First-principles data

crystal, case, functional, "S (900 K, doping 1e+18 cm⁻³) [μV/K]", "S (900 K, doping 1e+19 cm⁻³) [μV/K]", "S (900 K, doping 1e+20 cm⁻³) [μV/K]", "S (900 K, doping 1e+21 cm⁻³) [μV/K]"
hexagonal zinc metatitanate, valence-band holes, r²SCAN+SOC, 867, 668, 470, 273